Computed values

Formula & Case & Method & Remark & Result \\
\hline
amorphous ZrO2 on amorphous SiO2 & Zr atom (bonded to 7 O at 1.98 to 2.39 Å; 2.9 Å from the defect's centre; 0.9 Å into the amorphous ZrO2 from the interface) at an O vacancy (charge +1; spin moment 1 μB; 2.8 Å into the amorphous ZrO2 from the interface) in a stack & PBEsol ΔSCF on HSE06 geometries & atoms' shifts narrowly missed their lab check; one small model of the interface; includes a wider rearrangement of the stack; atoms move off their sites & initial-state contribution to the Zr 3d core-level shift relative to the mean line position inside defect-free amorphous ZrO2 0.01 eV; total minus initial-state Zr 3d BE shift, both measured from the mean line inside the amorphous ZrO2 with the defect absent -0.59 eV \\
adsorption of H2O2 on bare hexagonal La2O3(0001) & undissociated, 0.83 molecules/nm² & ωB97M-V//r2SCAN+rVV10 & at best metastable, as a reacted form is lower in r2SCAN+rVV10 & binding energy to the surface (negative if bound) -0.88 eV \\